* the aqueous cleavage of the Ge-O bond of GeH2(SiH3)-OH (a cluster model of SiGe) by OH⁻, 3 further explicit waters, etchant at 1 mol/L, associative path: PBE0-D3(BJ)/SMD//B3LYP-D4 (remark: this method missed its lab check; the change with temperature is unreliable) log₁₀(k_TST/s⁻¹) per bond (80 °C, [etchant] = 1 M) 5.3
* Si–O scission in SiO2 by F⁻(aq) with NH4⁺(aq) (cluster model: Si(OSiH3)2F-OSiH3), 3 extra explicit H2O, [preassociated etchant] = 1 M, associative mechanism: r2SCAN-D4/SMD//B3LYP-D4 (remark: this method missed its lab check; the change with temperature is unreliable) per-bond log10 TST rate (rate in s⁻¹) for 1 M preassociated etchant at T = 80 °C 2.5
* Si–C bond scission in Si(OSiH3)3–CH3 (low-k SiCOH cluster model) by HF together with H3O⁺ in water, 3 extra explicit H2O, [preassociated etchant] = 1 M, associative mechanism: PBE0-D3(BJ)/SMD//B3LYP-D4 (remark: this method missed its lab check; the change with temperature is unreliable) per-bond log10 TST rate (rate in s⁻¹) for 1 M preassociated etchant at T = 80 °C -14.9
* the aqueous cleavage of the Si-O bond of Si(OSiH3)2(NH2)-OSiH3 (a cluster model of silicon oxynitride) by water (helped by H3PO4), 3 further explicit waters, etchant at 1 mol/L, associative path: PBE0-D3(BJ)/SMD//B3LYP-D4 (remark: this method missed its lab check; the change with temperature is unreliable) log₁₀(k_TST/s⁻¹) per bond (80 °C, [etchant] = 1 M) 6.2, log₁₀(k_TST/s⁻¹) per bond (160 °C, [etchant] = 1 M) 5.4
* wet-etch step in which aqueous OH⁻ breaks the Si-H bond of the silicon model cluster Si(SiH3)F2-H, 3 additional explicit water molecules, 1 M etchant, associative mechanism: PBE0-D3(BJ)/SMD//B3LYP-D4 (remark: this method missed its lab check; the change with temperature is unreliable) log₁₀(k_TST/s⁻¹) per bond (80 °C, [etchant] = 1 M) 3.5
* aqueous oxidation of the Ge-H bond of GeH(GeH3)2-H (a cluster model of germanium) by H2O2 with F⁻, 1 mol dm⁻³ preassociated etchant, 3 further water molecules treated explicitly, oxidation in one elementary step: r2SCAN-D4/SMD//B3LYP-D4 (remark: this method missed its lab check; the change with temperature is unreliable; B3LYP-D4 and ωB97M-V disagree, so the saddle may be misplaced; ωB97M-V's barriers for Ge and SiGe are far above those from measured etch rates) per-bond log10 TST rate (rate in s⁻¹) for 1 M preassociated etchant at T = 80 °C -2.0
* the aqueous cleavage of the Si-N bond of Si(NH2)3-N(SiH3)2 (a cluster model of silicon nitride) by H2SO4, 3 further explicit waters, etchant at 1 mol/L, its parts already together, associative path: ωB97M-V/C-PCM//B3LYP-D4 (remark: this method missed its lab check; the change with temperature is unreliable; probably overstates the barrier, as another protonated group would leave first; ωB97M-V's Si-N barriers are far below those from measured etch rates) per-bond log10 TST rate (rate in s⁻¹) for 1 M preassociated etchant at T = 80 °C -0.3, per-bond log10 TST rate (rate in s⁻¹) for 1 M preassociated etchant at T = 160 °C 1.9
* aqueous-phase acidic hydrolysis of the silicon–nitrogen bond by H3O⁺ in silicon nitride modeled as the Si(NH2)F2-N(SiH3)2 cluster, 3 additional explicit water molecules, 1 M etchant, associative mechanism: r2SCAN-D4/SMD//B3LYP-D4 (remark: this method missed its lab check; the change with temperature is unreliable; ωB97M-V's Si-N barriers are far below those from measured etch rates) log₁₀(k_TST/s⁻¹) per bond (80 °C, [etchant] = 1 M) 5.8, log₁₀(k_TST/s⁻¹) per bond (160 °C, [etchant] = 1 M) 5.3
* reaction of Si(SiH3)F2-SiH3 with H2O2/HF in water (Si-Si bond oxidation, silicon cluster model), 1 mol dm⁻³ preassociated etchant, 3 further water molecules treated explicitly, oxidation in more than one elementary step: ωB97M-V/C-PCM//B3LYP-D4 (remark: this method missed its lab check; the change with temperature is unreliable) per-bond log10 TST rate (rate in s⁻¹) for 1 M preassociated etchant at T = 80 °C -0.5
* aqueous reaction in which a water molecule, assisted by HF, cleaves the Si-F bond of Si(OH)2F-F, 3 additional explicit water molecules, 1 M etchant, associative mechanism: DLPNO-CCSD(T)/CBS//B3LYP-D4 plus ωB97M-V/SMD solvation (remark: this method missed its lab check; the change with temperature is unreliable) log₁₀(k_TST/s⁻¹) per bond (80 °C, [etchant] = 1 M) 0.8
* the aqueous cleavage of the Si-H bond of SiH(SiH3)2-H (a cluster model of silicon) by NH3, 3 further explicit waters, etchant at 1 mol/L, direct path with no adduct: PBE0-D3(BJ)/SMD//B3LYP-D4 (remark: this method missed its lab check; the change with temperature is unreliable; rough, as its top isn't a saddle) log₁₀(k_TST/s⁻¹) per bond (80 °C, [etchant] = 1 M) -11.8
* wet-etch step in which aqueous OH⁻ breaks the Si-H bond of the silicon model cluster SiH(SiH3)2-H, 2 additional explicit water molecules, 1 M etchant, associative mechanism: DLPNO-CCSD(T)/CBS//B3LYP-D4 plus ωB97M-V/SMD solvation (remark: this method missed its lab check; the change with temperature is unreliable; rough, as its top isn't a saddle) log₁₀(k_TST/s⁻¹) per bond (80 °C, [etchant] = 1 M) 0.6